{"compound": "BaCaAs2", "space_group": "P-62m", "method": "r2SCAN", "density ρ [g/cm³]": 4.315, "mean NN distance [angstrom]": 2.849, "length of lattice vector a [angstrom]": 8.259, "cell length c [angstrom]": 6.396, "Ca–neighbour distance averaged over the 6 closest atoms [angstrom]": 3.128, "Ba–neighbour distance averaged over the 6 closest atoms [angstrom]": 3.283}